Simulation summary

gaseous Si(CH2tBu)F3, name: trifluoro(neopentyl)silane by CCSD(T)//ωB97X-D3(BJ) (remark: the ion is at best metastable; a dipole-bound anion wouldn't show in this basis) -> adiabatic electron affinity -0.94 eV
gaseous ZrH(vinyl)2, name: hydridodivinylzirconium by ωB97M-V//ωB97X-D3(BJ) (remark: not checked against measurements; a ground state's spin is unsure) -> adiabatic electron affinity EA_ad (anion undergoes rearrangement) 0.53 eV
gaseous BMe3(SMe2), name: (dimethyl sulfide)trimethylboron by B2GP-PLYP-D3(BJ)//ωB97X-D3(BJ) (remark: not checked against measurements; the ion is at best metastable; a dipole-bound anion wouldn't show in this basis) -> AEA (anion consists of loosely bound fragments) -0.10 eV
gaseous ZrCl4(NCMe), name: (acetonitrile)tetrachlorozirconium by PBE0-D3(BJ)//ωB97X-D3(BJ) (remark: not checked against measurements; the ion may have a lower form) -> adiabatic electron affinity EA_ad (anion undergoes rearrangement) 1.51 eV